Simulation summary

Crystal; Symmetry; Functional; Calculated isolated monolayer bandgap [eV]
Sn5Te6; R-3m; vdW-DF-cx; 0.00
ScSe3; P21/m; vdW-DF-cx; 0.00
ordered BiTe0.5S2.5; Cmcm; r2SCAN+rVV10; 1.05